{"formula": "HfTeS₄", "sg": "C2/m", "xc": "r²SCAN+rVV10", "average Bader volume of Hf [Å3]": 12.4, "average Bader volume of Te [Å3]": 18.9, "average Bader volume of S [Å3]": 27.6}
{"formula": "PbMn₂O₆", "sg": "P3̄1m", "xc": "r²SCAN+U", "electron effective mass [mₑ]": 0.84}
{"formula": "Ca3GeSi2O9", "sg": "P-1", "xc": "r²SCAN", "electron effective mass [mₑ]": 0.52}
{"formula": "TiSb₂", "sg": "I4/mcm", "xc": "r²SCAN", "magnitude of the Sb quadrupole coupling constant [MHz]": 254, "highest Sb NQR frequency [MHz]": 74.4}